Computed values

## NbP [I41md], free-standing 0.66 nm thick (112) film, 6 atomic layers, unlike faces with the top one Nb-terminated, with 3.4 O atoms/nm² adsorbed in an ordered layer on the top face, 300 K, current along [11-1]
PBEsol + non-self-consistent spin-orbit coupling on rescaled r2SCAN geometries results
remark: not checked against measurements
ballistic conductance per width G/W at -0.2 eV relative to the Fermi level: 2.00 G₀/nm
ballistic conductance per width G/W at -0.1 eV relative to the Fermi level: 1.99 G₀/nm
ballistic conductance per width G/W at +0.1 eV relative to the Fermi level: 2.16 G₀/nm
ballistic conductance per width G/W at +0.2 eV relative to the Fermi level: 2.45 G₀/nm

## slab model of the monoclinic Hf₀.₅Zr₀.₅O₂ (001) surface (P21/c, free-standing, 6 cation layers), Hf and Zr alternating by plane, 2×1 in-plane cell, bare surfaces, substitutional In on Hf (2) and O vacancies (1) per 53 Å² cell, dopants in the outermost cation layer at the face with the lower undoped vacuum level
r2SCAN on r2SCAN+rVV10 geometries results
remark: not checked against measurements
In solution energy with bixbyite In₂O₃ as the In source and monoclinic HfO₂ as the sink: 0.043 eV per In
change in vacuum level difference upon doping (initially higher-E_vac face minus initially lower-E_vac face): 0.06 eV

## cleavage of the Ge–O bond by H₃PO₄ in water for the Ge(OH)F₂-OGe(OH)₃ cluster model of GeO₂, associative pathway, 3 additional explicit waters, etchant concentration 1 mol/L
ωB97M-V/C-PCM//B3LYP-D4 results
remark: this method missed its lab check
ΔG(INT4) vs. separated reactants (adduct, 25 °C): -15.5 kJ/mol

## the aqueous oxidation of the Ge-H bond of GeH2(SiH3)-H (a cluster model of SiGe) by H2SO5, 3 further explicit waters, etchant at 1 mol/L, its parts already together, one-step oxidation
ωB97M-V/SMD//B3LYP-D4 results
remark: this method missed its lab check; probably too high, as this functional overestimates saddles with a long O-O bond
electronic energy of the transition state relative to the separated reactants (Ge-O forms, H-O forms, Ge-H breaks, O-O breaks and H transfer): 89.0 kJ/mol